First-principles data

* ZrO<sub>2</sub> (polar orthorhombic, No. 29) doped with Al and Ta on 12.5% and 12.5% of the cation sites respectively, zero stress, single Zr<sub>24</sub>Al<sub>4</sub>Ta<sub>4</sub>O<sub>64</sub> SQS, single domain, axis 1 ∥ long axis, axis 3 ∥ P (fluorite reference): DFT-PBEsol (remark: not checked against measurements) C<sub>44</sub> 67 GPa, C<sub>55</sub> 48 GPa, C<sub>66</sub> 88 GPa
* ZrO<sub>2</sub>:Sm (Pca2₁, 12.5% cation-site substitution, 3.12% of O sites vacant for charge balance), zero stress, single Zr<sub>28</sub>Sm<sub>4</sub>O<sub>62</sub> SQS, single domain, axis 1 ∥ long axis, axis 3 ∥ P (fluorite reference): DFT-PBEsol (remark: not checked against measurements; a more distorted form of the stress-free polar phase is lower) C<sub>44</sub> 64 GPa, C<sub>55</sub> 62 GPa, C<sub>66</sub> 91 GPa